Formula  System  Theory  Remark  Harmonic vibrational frequency [cm^-1]
low-cristobalite SiO2(101) (single-silanol coverage: 4.9 nm⁻²)  band of the rock of CH3 bonded to C (mixed with the C-O stretch of O bonded to Al and C; the 2nd highest in wavenumber of 3 such; one mode per cell) at the reacting site after the step O-SiMe3* + AlMe2(OiPr) → O-AlMe(OiPr)* + SiMe4 (earlier: SiMe3(NMe2) binds at O-H and loses NMe2 as HNMe2), in-plane cell area of 1.6 nm²  GGA-PBEsol  such values missed their lab check in r2SCAN+rVV10; the product may have lower forms  1113